{"formula": "potassium uranium telluride K₂UTe₃", "sg": "C2/m", "xc": "DFT-HSE06", "calculated minimum direct band gap [eV]": 2.08}
{"formula": "C₆H₁₀N₄O₄", "sg": "P1̄", "xc": "DFT-HSE06", "calculated minimum direct band gap [eV]": 3.10, "calculated E_g (with SOC) [eV]": 3.07}
{"formula": "yttrium iron chromium oxide Y₂FeCrO₆", "sg": "P2₁/c", "xc": "DFT-HSE06", "calculated minimum direct band gap [eV]": 3.15}
{"formula": "Li3Er2YSe6", "sg": "C2/m", "xc": "DFT-HSE06", "remark": "4f levels left out", "calculated minimum direct band gap [eV]": 3.01}
{"formula": "B₂ClEuO₄", "sg": "P1̄", "xc": "DFT-HSE06", "calculated minimum direct band gap [eV]": 1.73}
{"formula": "silver lead gold chloride Ag₂PbAuCl₆", "sg": "P1̄", "xc": "r2SCAN+rVV10", "calculated minimum direct band gap [eV]": 0.68, "calculated E_g (with SOC) [eV]": 0.61}
{"formula": "CrCmOS2", "sg": "C2/m", "xc": "DFT-HSE06", "calculated minimum direct band gap [eV]": 1.95, "calculated E_g (with SOC) [eV]": 1.36}
{"formula": "Ba₄O₉Sb₂", "sg": "P6₃/m", "xc": "DFT-HSE06", "calculated minimum direct band gap [eV]": 5.00, "calculated E_g (with SOC) [eV]": 4.92, "calculated direct gap E_g,dir with spin-orbit coupling included [eV]": 5.01}